KCuZnTe2 (I-4m2, tetragonal) | r2SCAN | formation enthalpy -0.63 eV/atom
Y2Hf2O7 pyrochlore | r2SCAN | formation enthalpy -3.83 eV/atom
Er2TiRe2Si3 (Cmcm) | r2SCAN | formation enthalpy -0.54 eV/atom
LiCuAl2Se4 (Pc, monoclinic) | HSE06 | formation enthalpy -1.02 eV/atom
Y2CdGe2 (P4/mbm, tetragonal) | r2SCAN | formation enthalpy -0.82 eV/atom
BiPdO3 (Cmcm, orthorhombic) | r2SCAN+rVV10 | formation enthalpy -0.89 eV/atom
K2InCrCl6 (R-3m, rhombohedral) | r2SCAN+U | formation enthalpy -1.64 eV/atom
Mn2Ag15O3 (P-3m1, trigonal) | r2SCAN | formation enthalpy -0.46 eV/atom
Na2AgAuS2 (C2/c, monoclinic) | r2SCAN | formation enthalpy -0.77 eV/atom
CdFe3S4 (P-43m) | r2SCAN | formation enthalpy -0.54 eV/atom
TlCo2RuO6 (P312) | r2SCAN | formation enthalpy -1.15 eV/atom
TlOF (Pbcm, orthorhombic) | r2SCAN | formation enthalpy -1.35 eV/atom
Cs2O (Pnma) | PBE | formation enthalpy -0.91 eV/atom [measured: Cs2O (anti-CdCl2 type, R-3m): formation enthalpy = -346 kJ/mol]
BaMg2Sb2 (P-3m1, trigonal) | HSE06 | formation enthalpy -0.93 eV/atom
Ca4NiCo2O9 (P1, triclinic) | r2SCAN | formation enthalpy -2.20 eV/atom
Ra2FeMoO6 (Fm-3m) | r2SCAN | formation enthalpy -2.47 eV/atom
LiCuCoF6 (Pc, monoclinic) | r2SCAN | formation enthalpy -2.29 eV/atom
Ni2SiSe (P-6m2, hexagonal) | PBE | formation enthalpy -0.30 eV/atom
pyrite-type PdAs2 | PBE | formation enthalpy -0.32 eV/atom
ordered K0.5Li0.5N3 (C2/m, monoclinic) | r2SCAN | formation enthalpy -0.13 eV/atom
inverse spinel Zn2SnO4 (Imma, orthorhombic) | r2SCAN | formation enthalpy -1.72 eV/atom
EuIr2GeAs (P4/nmm, tetragonal) | r2SCAN | formation enthalpy -0.72 eV/atom
SrAlGeF (P3m1, trigonal) | r2SCAN | formation enthalpy -1.78 eV/atom
Rb3ZrF7 (Fmm2) | r2SCAN | formation enthalpy -3.52 eV/atom
Ru4Rh3Pt9 (Pm-3m, cubic) | r2SCAN | formation enthalpy 0.04 eV/atom
Na15U2P3 (R-3m, rhombohedral) | r2SCAN | formation enthalpy -0.30 eV/atom
TlMnF4 (C2/c, monoclinic) | PBE | formation enthalpy -2.28 eV/atom
NaBaP (P-62m) | LAK | formation enthalpy -0.94 eV/atom
NiSeO4 (Cmcm) | r2SCAN | formation enthalpy -0.88 eV/atom
Cs4Pb4Sn5 (I4, tetragonal), spin polarization neglected | PBE | formation enthalpy -0.23 eV/atom
MoO(P2O7) (P1, triclinic) | r2SCAN+U | formation enthalpy -2.17 eV/atom
delafossite CuAlO2 (R-3m, rhombohedral) | r2SCAN+U | formation enthalpy -2.36 eV/atom